When a sheet of NbMoS4 (space group Cm) (1 layer) is calculated with PBE+D3(BJ), the E_vac − E_VBM is 5.9 eV. We ran HSE06@PBE on the (10-10) surface of HfSiC2 (space group P63mc) (8.8 Å film) and found that its E_vac − E_VBM is 4.9 eV. When a (0001)-oriented surface of β-Si3N4 (d_slab = 4.4 Å) is calculated with PBE, the E_vac − E_VBM is 5.8 eV. We ran PBE on a (11-20)-oriented surface of GaAlNAs (space group #156) (d_slab = 7.1 Å) and found that its E_vac − E_VBM is 4.9 eV.